Simulation summary

MS0 predicts that a Pb dopant on an In site in rhombohedral BaCa2Mg2In2 (R-3m) (site fraction 1/8) (remark: doubtful: it includes the strain energy of another functional's geometry) has a substitutional energy of -0.59 eV.

HSE06 hybrid DFT predicts that a K dopant on a Cs site (8-fold site) in tetragonal Cs3CdH5 (I4/mcm) (site fraction 1/24) has a calculated widest gap in the density of states around E_F of 3.639 eV and a calculated energy gap between occupied and unoccupied states of 3.639 eV.